Computed values

We ran PBEsol on Sr2RuSnO6 [P4/mmm, #123] (at 5 GPa) and found that its density of states within about 0.2 eV of the Fermi level is 0.397 states/eV per atom and its largest spin moment on one atom is 0.000 μB. We ran PBE on body-centered cubic Ni and found that its density is 8.892 g/cm³, its mean distance to the nearest neighbour is 2.424 Å, its lattice constant a is 2.799 Å and its mean distance from the Ni site to its 8 nearest neighbours is 2.424 Å. As measured, Ni (Fm-3m) has a density of 8.9 g/cm³ (fibre). As measured, Ni (bcc, Im-3m) has a = 2.82 Å (film, for GaAs(001), epitaxial on GaAs(001), grown at 170 K).